Simulation summary

compound & symmetry & method & remark & highest phonon wavenumber at q = 0 (without LO–TO splitting) [1/cm] \\
\hline
tetragonal InTlSe$_{2}$ & - & r2SCAN+rVV10 & without LO-TO splitting & 235 \\
LiSc(CO3)2 & R-3 & HSE & without LO-TO splitting & 1477 \\
LaNa$_{3}$Br$_{6}$ & R3, No. 146 & r2SCAN+rVV10 & without LO-TO splitting & 179 \\
Ba2BC2N2(CN) & Cm & r²SCAN & without LO-TO splitting & 2121 \\
Re$_{2}$NiO$_{8}$ & P-3m1, No. 164 & PBE+U+D3 & without LO-TO splitting & 1022 \\
Lu(OH)Cl2 & P21/m & r2SCAN+D4 & without LO-TO splitting & 3712 \\
Sr2SiS4 & Ama2 & r²SCAN & without LO-TO splitting & 532 \\
rhombohedral YOF & - & HSE06+D3 & without LO-TO splitting & 499 \\
ScC$_{2}$O$_{4}$Br$_{3}$ & C2/m, No. 12 & r2SCAN+rVV10 & without LO-TO splitting & 2420 \\
Na$_{3}$ScO$_{2}$N$_{6}$ & C2/m, No. 12 & r²SCAN & without LO-TO splitting & 2321 \\
KCoIO6 & P312 & PBE+U & without LO-TO splitting & 673 \\
Al$_{3}$AsO$_{6}$ & R-3, No. 148 & r2SCAN+rVV10 & without LO-TO splitting & 862 \\